Computed values

At the r2SCAN meta-GGA level, an In atom (bonded to 5 O; to 6 O without the defect; 2.40 Å from the defect) at an O vacancy (charge +2; the missing O was bonded to 2 In, 1 Ga and 1 Zn; nearest metals In at 2.3 Å, Zn at 2.4 Å, In at 2.4 Å, Ga at 2.7 Å and Zn at 3.2 Å) in InGaZnO4 (amorphous, quench rate = 3 K/ps) (remark: not checked against measurements; a learned potential made the glass; without the cell's charged background, about 0.2 eV higher per unit of positive charge; with the core hole its sign may differ) shows an initial-state chemical shift of the In 1s binding energy from its mean in the defect-free film of 0.25 eV and an In 1s binding energy shift in the initial-state approximation, relative to the same atom without the defect of 0.09 eV.